| Compound | Symmetry | Functional | Enthalpy of formation [eV atom⁻¹] |
|---|---|---|---|
| Hf₂SiN₄ | I-42d, No. 122 | PET-OMAD-S+D3(BJ) (machine-learned potential) | -1.59 |